Calculated properties

crystal  space group  system  functional  remark  result
ZrHf2S4Te2  P3m1  at 4 GPa  optB88-vdW  -  DOS within ~0.2 eV of E_F 0.273 states/eV per atom
TiSi4C5  Imm2  -  GFN1-xTB (tight binding)  -  calculated smallest direct gap 1.029 eV
MgCd3S2Se2  R3m  at 3 GPa  DFT (PBEsol)  without LO-TO splitting  highest Γ-point phonon frequency 333 1/cm
Al2ZnAuY  I4mm  -  PET-MAD-S 1.6 (machine-learned potential)  -  heat of formation -0.63 eV/atom
Ta2Na2SeS3  P3m1  -  PET-OMat-S (machine-learned potential)  -  mean atomic volume 18.6 A^3/atom
CdZn3O4  P-4m2  -  MACE-MPA-0 (machine-learned potential)  -  frequency of the lowest Γ-point optical mode (negative values denote imaginary frequencies) 66.21 1/cm
LaLuCu2O2Se2  P4mm  -  r2SCAN meta-GGA  -  a-axis length 3.933 Å; c 8.774 Å; mass density 7.721 g/cm³; avg. NN distance r_NN 2.370 Å; smallest first-neighbour distance of selenium 2.483 Å; longest Se bond length in the first coordination shell 2.516 Å
GaIn2AsSb2  P3m1  -  mBEEF  -  mean atomic volume 30.9 A^3/atom
CsRb2BiF6  R3  +0.5% biaxial strain in the (0001) plane  DFT (PBEsol)  -  frequency of the lowest Γ-point optical mode (negative values denote imaginary frequencies) 59.73 1/cm; one-third of the trace of the high-frequency dielectric tensor 2.271; isotropically averaged refractive index n(λ → ∞) 1.507; birefringence (n_e − n_o) -0.017
Sr4SeSBr4  C2/m  -  r²SCAN+rVV10  -  mean atomic volume 33.2 A^3/atom
Ga2MgGeN4  I-4  -  AM05  -  heat of formation -0.63 eV/atom
Lu2IrNi3  R-3m  -  WC  -  DOS within ~0.2 eV of E_F 0.931 states/eV per atom
Cu3MgB  P63/mmc  -  PET-OMAD-S (machine-learned potential)  -  Hill-averaged shear modulus G_H 58.01 GPa; E_VRH 150.8 GPa; elastic stiffness constant C11 191.3 GPa; elastic stiffness constant C12 100.8 GPa; elastic stiffness constant C13 84.46 GPa; elastic stiffness constant C33 211.0 GPa
GeSSe  Cmmm  -  HSE06+D3(BJ)  -  mean atomic volume 24.5 A^3/atom
Rh3Ru  P-6m2  -  DFT (PBEsol)  -  DOS within ~0.2 eV of E_F 1.350 states/eV per atom; Fermi-surface average of v_F 4.021 10⁵ m/s; Hill-averaged shear modulus G_H 132.3 GPa; E_VRH 346.8 GPa; elastic stiffness constant C11 528.8 GPa; elastic stiffness constant C12 190.2 GPa
ZnAu2Pt  P4/mmm  with the lattice vectors of NiAu2Zn  WC  -  calculated band gap 0.00 eV